Calculated properties

Compound	Symmetry	System	Theory	Remark	Result
gas-phase dissociative electron attachment e⁻ + iPrCp → C8H10⁻ (SMILES CC(C)C1=CC=C[C]1) + H	-	parent molecule: isopropylcyclopentadienyl radical	ωB97M-V//ωB97X-D3(BJ)	not checked against measurements	thermochemical threshold Eth(0 K) 3.19 eV
CH₂* → CH* + H* on Ru(0001)	-	-	optB88-vdW//rev-vdW-DF2	the same calculation in rev-vdW-DF2 missed its lab check	forward barrier Ea,fwd, referenced to the adsorbed reactant 0.08 eV
a-SiO₂ (4.1 OH/nm²)	-	reaction O-H* + AsH3 → O-AsH2* + H2, surface cell area 1.45 nm²	optB88-vdW//r2SCAN+rVV10	r2SCAN+rVV10 missed its lab check on barriers; one patch of a glass that a learned potential made; the slab has a lower form	energy barrier with respect to the adsorbed state 2.46 eV; transition-state level, with the zero of energy at the separated reactants 1.96 eV
amorphous form of InGaZnO₄	-	O atom (neighbours Ga at 1.84 Å (which has 4 O), Zn at 1.91 Å (4 O), Zn at 1.91 Å (4 O); 3.47 Å from the defect) at an O vacancy holding one H (charge -1; as H on metal; the missing O was bonded to 2 Ga and 1 Zn; nearest metals In at 2.0 Å, In at 2.1 Å, In at 2.4 Å, Ga at 2.8 Å and Ga at 3.5 Å)	LAK on r2SCAN geometries	such values missed their lab check; a learned potential made the glass; it may ionize in a larger cell; metals trap two of the electrons, and in HSE06 such forms are almost never as stable as charge +1	¹⁷O quadrupolar coupling constant C_Q 4.21 MHz; electric field gradient asymmetry parameter 0.72
amorphous indium gallium zinc oxide with an atomic ratio of In:Ga:Zn = 3:1:2	-	Zn atom (bonded to 4 O; 2.33 Å from the defect) at interstitial H (charge -1; as a hydroxyl; nearest metals Zn at 2.3 Å, Zn at 2.5 Å, In at 2.6 Å, In at 2.6 Å and In at 2.9 Å)	r²SCAN	not checked against measurements; a learned potential made the glass; it may ionize in a larger cell; metals trap two of the electrons, and in HSE06 such forms are almost never as stable as charge +1; without the cell's charged background, about 0.2 eV higher per unit of positive charge; with the core hole its sign may differ	initial-state ΔBE(Zn 1s) vs. the Zn mean in the defect-free film 0.09 eV; initial-state chemical shift of the Zn 1s XPS binding energy from the same atom's defect-free value 0.11 eV
wurtzite GaN with Zn on 16.7% of the cation sites and Zr on 16.7% of the cation sites	-	(0001) film at -2% biaxial strain, one quasi-random Ga32Zn8Zr8N48 cell, single domain	GGA-PBEsol	not checked against measurements	elastic stiffness C11 294 GPa; elastic stiffness C12 148 GPa; elastic stiffness C13 119 GPa; elastic stiffness C33 294 GPa; elastic stiffness C44 64 GPa
elementary step cyclo[CH₂CH₂CH₂CHCH₂CH₂CHCH]* → 1,5-COD* + H* over Cu(111)	-	cod: 1,5-cyclooctadiene	r2SCAN+rVV10//rev-vdW-DF2	the same calculation in rev-vdW-DF2 missed its lab check	forward barrier Ea,fwd, referenced to the adsorbed reactant 0.62 eV
nickel monoaluminide	Pm3̄m, No. 221	step along [1-10] on the (110) surface, single-height step on vicinal (3 3 1̄) with 8.6 Å wide terraces, no reconstruction, PBEsol lowest-energy edge at midpoint chemical potentials, minimum coordination number 7 at Al, 0.5 extra Al atoms per repeat unit with respect to the bulk and terraces	RPBE on rescaled PBEsol geometries	the same calculation in r2SCAN+rVV10 missed its lab check	step formation energy per period at chemical potentials midway between the elemental limits 485 meV; step energy per unit length at chemical potentials midway between the pure-element limits 117.7 meV/Å; step formation energy per period in the Ni-rich limit (μ_Ni of pure Ni) 807 meV; step formation energy per period in the Al-rich limit (μ_Al of pure Al) 163 meV
gas-phase reaction Mo(C6H6)2 → Mo(C6H6) + C6H6	-	-	r2SCAN-D4//PBE0-D3(BJ)	not checked against measurements	reaction enthalpy at 298 K 344.1 kJ mol⁻¹
5-layer stack of BN in Ab Bc Cb Bc Ab stacking	-	bottom-up stacking notation, uppercase anions	LDA	not checked against measurements; the LDA lacks long-range dispersion	Eb per interface 10.14 meV/Å²
tin at the coincidence-lattice interface of copper (111) with the nitrogen-terminated (0001) face of WC-type TaN	-	solute occupying the most open Cu site, one per 0.66 nm², surface cells matched 4:3, rotated by 30°, TaN strained -0.6% and -0.6%	r²SCAN	not checked against measurements; an idealized interface, with no sites tried inside the TaN	E_seg vs. substitutional solute in bulk Cu (E_seg < 0: segregation favored) 0.07 eV
Cu2O(100) with 5.6 bridging OH per nm² (a model of copper's native oxide)	-	tricarbonyl(trimethylenemethane)ruthenium adsorbed on a full inhibitor layer of bis(dimethylamino)dimethylsilane (bound by SiMe2(NMe2)2 + H* → SiC4H12N* + C2H7N; 1.4 per nm²), less one molecule per cell,, 1.43 nm² cell	r2SCAN+rVV10	-	closest approach of the molecule's O to any surface H atom 2.20 Å; vertical position of the precursor's Ru atom relative to the topmost non-hydrogen atom of the unperturbed layer, positive above 0.4 Å; sum of the Bader net atomic charges over the adsorbed molecule -0.03 e